Calculated properties

Q: What does r²SCAN give for Ba on C's site in 4H-SiC (P63mc) (4H polytype, hexagonal (h) C site, charge +2, 2 unpaired electrons)?
A: The Ba displacement from the ideal lattice site is 0.03 Å.